First-principles data

We ran PBEsol ΔSCF on r2SCAN+rVV10 geometries on an F atom (bonded to Nb) of intact adsorbed NbF5 on OH-terminated α-cristobalite SiO2(101) bearing 4.9 single Si–OH groups per square nanometer (at a coverage of 0.61/nm²) (remark: not checked against measurements) and found that its F 1s XPS chemical shift with respect to the F atom of gas-phase NbF5 that is bound to Nb and lies 1.84 Å from its non-hydrogen neighbour is -1.09 eV.
We ran PBEsol ΔSCF on r2SCAN+rVV10 geometries on an F atom (bonded to C; one of 2 alike) of intact adsorbed CF2 on pristine am-InGaZnO4 surface (at a coverage of 0.86/nm²) (remark: not checked against measurements; one small patch, and a learned potential made the glass; at best metastable, as a reacted form is lower; a bond of the surface opens) and found that its F 1s XPS chemical shift referenced to the F atom bonded to C in the free CF2 molecule is -4.23 eV.
When an F atom (bonded to Br; accepting 2 H bonds from O; one of 3 alike) of intact adsorbed BrF3 on hydroxylated α-Al2O3(0001) (15.3 bridging OH/nm²) (at a coverage of 0.73/nm²) is calculated with HSE06 ΔSCF on r2SCAN+rVV10 geometries (remark: not checked against measurements; less sure, as electrons probably drifted into a level that the hole pulls down), the F 1s XPS chemical shift with respect to the F atom of gas-phase BrF3 that is bound to Br and lies 1.83 Å from its non-hydrogen neighbour is -2.69 eV.
We ran HSE06 ΔSCF on r2SCAN+rVV10 geometries on an F atom (in F5Mo; bonded to Mo; 2.1 Å above the adsorbate-free surface's top heavy atom; one of 4 alike) of reacted MoF6 (split into F5H2MoN (with NH2 from the slab, with no bond to the surface) and F (on Si)) on β-Si3N4(0001) surface with 6.0 NH2 and 6.0 NH groups per nm² (at a coverage of 0.67/nm²) (remark: not checked against measurements; other products may be lower; less sure, as electrons probably drifted into a level that the hole pulls down) and found that its F 1s XPS chemical shift referenced to the F atom bonded to Mo in the free MoF6 molecule is -4.16 eV.
We ran RPBE ΔSCF on r2SCAN+rVV10 geometries on an F atom (bonded to Ir of the surface) of adsorbed atomic F on pristine Ir(111) (at a coverage of 0.98/nm²) (remark: not checked against measurements) and found that its F 1s binding energy plus the adsorbate-free surface's work function minus the 1s binding energy of F bonded to H in gaseous HF is -7.07 eV.
We ran HSE06 ΔSCF on r2SCAN+rVV10 geometries on an F atom (in F5W; bonded to W; F-W 1.84 Å) of reacted WF6 (split into F5W (on Hf and O) and F (on Hf)) on clean (-111) face of HfO2 in the monoclinic phase (at a coverage of 0.76/nm²) (remark: not checked against measurements; other products may be lower) and found that its F 1s XPS chemical shift referenced to the F atom bonded to W in the free WF6 molecule is -3.39 eV.
When an F atom (bonded to Si of the surface; one of 2 alike) of reacted ClF3 (split into ClF (with no bond to the surface) and 2 × F (on Si)) on Si(111) slab with every first-layer Si singly terminated by H (at a coverage of 0.87/nm²) is calculated with PBEsol ΔSCF on r2SCAN+rVV10 geometries (remark: not checked against measurements; other products may be lower), the F 1s core-level shift vs. the mean of the non-equivalent Cl-bonded F sites in gaseous ClF3 is -3.12 eV.
When the complex formed by a substitutional Si atom and F in an interstitial position (Si_Ge–F_i) in diamond-cubic Ge in Fd-3m (at the measured lattice, charge -1, atom: F with 1 Si at 1.79 Å, part of the defect) is calculated with r2SCAN ΔSCF (remark: such values missed their lab check, which had only other elements; one k-point can split like atoms by about 0.3 eV), the F 1s core-level binding energy shift relative to interstitial F in charge state -1 is 1.80 eV, the initial-state contribution to the F 1s core-level shift relative to interstitial F in charge state -1 is 1.43 eV and the final-state contribution to the F 1s core-level shift relative to interstitial F in charge state -1 is 0.37 eV.
When the complex formed by a F atom occupying an O lattice site and an O vacancy defect (F_O–Vac_O) in hafnon (HfSiO4) (charge +1, atom: F with 1 Si at 1.79 Å and 2 Hf at 2.25 to 2.46 Å, part of the defect) is calculated with r2SCAN ΔSCF (remark: such values missed their lab check, which had only other elements), the F 1s XPS chemical shift vs. F on the O site (q = +1) is -1.16 eV, the initial-state term of ΔEB(F 1s) (reference: F on the O site, defect charge +1) is -0.74 eV and the F 1s XPS shift due to final-state effects (referenced to fluorine substituting for oxygen in the +1 charge state) is -0.42 eV.
When the complex formed by a F atom occupying a C lattice site and O in an interstitial position (F_C–O_i) in 4H-SiC in P63mc (4H polytype, charge +1, on the C site with 4 Si at 1.89 Å, atom: F with 2 Si at 1.74 to 1.76 Å and 1 O at 2.07 Å, part of the defect) is calculated with r2SCAN ΔSCF (remark: such values missed their lab check, which had only other elements), the F 1s XPS chemical shift vs. F on the C site (q = +1) is -0.05 eV, the initial-state term of ΔEB(F 1s) (reference: F on the C site, defect charge +1) is -0.38 eV and the F 1s XPS shift due to final-state effects (referenced to fluorine substituting for carbon in the +1 charge state) is 0.33 eV.
We ran PBEsol ΔSCF on r2SCAN+rVV10 geometries on an F atom (in F2N; bonded to N, and to Ti of the surface) of reacted NF3 (split into F2N (on Ti) and F (on Ti)) on TiN(111) covered by 2/3 ML O + 1/3 ML OH, both on the N sites that continue the bulk lattice (at a coverage of 1.08/nm²) (remark: not checked against measurements; an idealized termination; other products may be lower) and found that its F 1s binding energy plus the adsorbate-free surface's work function minus the 1s binding energy of F bonded to N in gaseous NF3 is -5.56 eV.
When an F atom (bonded to 3 Ru of the surface) of the adsorbed product of the step MoF6 → MoF5* + F* on pristine Ru(0001) (at a coverage of 0.99/nm²) is calculated with PBEsol ΔSCF on r2SCAN+rVV10 geometries (remark: not checked against measurements; the product may have lower forms), the F 1s binding energy plus the adsorbate-free surface's work function minus the 1s binding energy of F bonded to Mo in gaseous MoF6 is -4.59 eV.
When the complex formed by a F atom occupying a N lattice site and H in an interstitial position (F_N–H_i) in wurtzite GaN in P63mc (charge +1, atom: F with 2 Ga at 1.93 to 1.94 Å, part of the defect) is calculated with r2SCAN ΔSCF (remark: such values missed their lab check, which had only other elements), the F 1s XPS chemical shift vs. F on the N site (q = +2) is -1.15 eV, the initial-state term of ΔEB(F 1s) (reference: F on the N site, defect charge +2) is -1.57 eV and the F 1s XPS shift due to final-state effects (referenced to fluorine substituting for nitrogen in the +2 charge state) is 0.42 eV.
We ran r2SCAN ΔSCF on the complex formed by a C atom occupying an O lattice site and a F atom occupying an O lattice site (C_O–F_O) in monoclinic ZrO2 in P21/c (charge -1, on the O site with 4 Zr at 2.15 to 2.27 Å and the O site with 3 Zr at 2.05 to 2.16 Å, atom: F with 3 Zr at 2.11 to 2.35 Å, 3 O at 2.56 to 2.71 Å and 1 C at 2.61 Å, part of the defect) (remark: such values missed their lab check, which had only other elements) and found that its F 1s XPS chemical shift vs. F on the O site (q = +1) is -0.82 eV, its initial-state term of ΔEB(F 1s) (reference: F on the O site, defect charge +1) is -0.71 eV and its F 1s XPS shift due to final-state effects (referenced to fluorine substituting for oxygen in the +1 charge state) is -0.11 eV.
We ran r2SCAN ΔSCF on r2SCAN+rVV10 geometries on an F atom (bonded to Al of the surface; one of 2 alike) of reacted ClF3 (split into Cl (on Al and Ru), F (on Al and Ru) and 2 × F (on Al)) on pristine RuAl(110) (at a coverage of 1.00/nm²) (remark: not checked against measurements; other products may be lower) and found that its F 1s BE shift (adsorbate-free surface's work function added, ref. average of the inequivalent Cl-bonded F atoms in ClF3 gas) is -4.29 eV, its initial-state part of the F 1s shift (relative to F bonded to Cl in gaseous ClF3, the mean over its unlike such atoms, after adding the adsorbate-free surface's work function) is -1.53 eV and its final-state (screening) part of the F 1s shift (relative to F bonded to Cl in gaseous ClF3, the mean over its unlike such atoms, after adding the adsorbate-free surface's work function) is -2.76 eV.
When an F atom (in C4F4; bonded to C; F-C 1.31 Å; one of 2 alike) of reacted hexafluorobutadiene (split into 2 × F (on Al) and C4F4 (on Al and Ni)) on pristine NiAl(110) (at a coverage of 1.08/nm²) is calculated with PBEsol ΔSCF on r2SCAN+rVV10 geometries (remark: not checked against measurements; other products may be lower), the shift in fluorine 1s binding energy, referred to the vacuum level by adding the adsorbate-free surface's work function, from that of C-bonded F lying 1.31 Å from its heavy neighbor in C4F6 vapor is -2.50 eV.